First-principles data

1. Y₂Ni₄AlSi₃ in P4̄m2, +0.8% biaxial strain in the (001) plane: PBEsol+DMFT largest lasting moment of a d shell in the paramagnet 0.085 μB, largest instantaneous moment of a d shell 1.002 μB, mass enhancement of the quasiparticles 1.142
2. Ga2O3 in P63/mmc: PBEsol+SOC calculated band gap 2.10 eV [experimental value: Ga2O3 (C2/m): band gap 4.9 eV (direct)]
3. Sc4SnC2Se in P-6m2: r2SCAN formation energy -1.11 eV/atom
4. CoPd₃Pt₃ in R3m, no spin: PBEsol lattice constant a 2.728 Å, lattice constant c 46.11 Å, density 16.15 g/cm³, mean distance to the nearest neighbour 2.651 Å
5. Co2Ag2Cu3 in I4mm: HSE06 calculated band gap 0.00 eV
6. BaNbP₂O₈ in P3̄m1: MACE-MPA-0 (machine-learned potential) formation energy -2.72 eV/atom
7. MgZnSnAl₂ in I4mm: PBEsol formation energy 0.04 eV/atom
8. MnFe₅Al₄ in P4/mmm: PET-OMat-S (machine-learned potential) formation energy -0.27 eV/atom
9. C₂H₁₂Ga₂N₂ in P2₁/c: rVV10 volume 9.5 Å³/atom
10. Fe₇InN₂ in Fm3̄m: PET-OMat-S (machine-learned potential) shear modulus (Hill average) 59.01 GPa, Young's modulus (Hill average) 159.4 GPa, elastic constant C11 281.9 GPa, elastic constant C12 126.2 GPa, elastic constant C44 48.97 GPa, Poisson's ratio (Hill average) 0.351
11. KBaP in F4̄3m: AM05 (remark: doubtful: it includes the strain energy of another functional's geometry) formation energy -0.64 eV/atom
12. Ag₄Ni₅ in I4/mmm: PBEsol+DMFT largest lasting moment of a d shell in the paramagnet 0.380 μB, largest instantaneous moment of a d shell 1.040 μB, mass enhancement of the quasiparticles 2.426